First-principles data

Crystal; Space group; Theory; Result
Ni2NbBO6; Pnma; r2SCAN+U; "average partial charge on nickel by Bader partitioning 1.37 e; average partial charge on niobium by Bader partitioning 2.83 e; average partial charge on boron by Bader partitioning 2.42 e; average partial charge on oxygen by Bader partitioning -1.33 e"
BaB2S4; Cccm; r2SCAN; "distance between the nearest boron and sulfur atoms 1.93 Å; distance between the nearest barium and sulfur atoms 3.24 Å"